{"formula": "PdLuGe", "sg": "Imm2", "xc": "DFT (r2SCAN)", "E_f [eV per atom]": -0.99}